First-principles data

When N on O's site with added H near the interface of amorphous Al2O3 on bixbyite In2O3(001) (7.2 Å into the bixbyite In2O3 from interface 1) is calculated with TASK (remark: one site in one model; the passivant doesn't stay bonded at the defect; includes a wider rearrangement of the stack; an unsure charge correction; its depth differs with its charge; the same calculation in HSE06 missed its lab check), the ε(+5/0) above EV of bixbyite In2O3 is 0.44 eV.